DFT results

1. tetragonal YOs$_2$GeAs (I4mm): LDA electronic density of states near the Fermi level (within about 0.2 eV) 0.393 states/eV per atom
2. orthorhombic ordered SrSe$_{0.8}$Te$_{0.2}$ (Immm): PET-OMat-S+D3(BJ) (machine-learned potential) isotropic shear modulus μ (Hill approximation) 27.07 GPa, Young's modulus (Voigt–Reuss–Hill average) 66.64 GPa, Poisson's ratio (Voigt–Reuss–Hill average) 0.231, longitudinal wave velocity of the polycrystalline aggregate 4.070 km s⁻¹, polycrystalline transverse sound velocity 2.407 km s⁻¹, elastic Debye temperature θ$_D$ 251.8 K
3. orthorhombic KLaTi$_2$O$_6$ (Imm2): r2SCAN (remark: doubtful) hole effective mass (harmonic mean over directions) 2.366 m_e
4. Y4HfZrN6 (C2/m), -3.6% biaxial strain in the (001) plane, other dimensions held: PBEsol electronic density of states near the Fermi level (within about 0.4 eV) 0.176 states/eV per atom, strain energy E$_s$ 58.13 meV atom⁻¹, direction-averaged in-plane stress σ$_{ip}$ (positive for tension) -21.16 GPa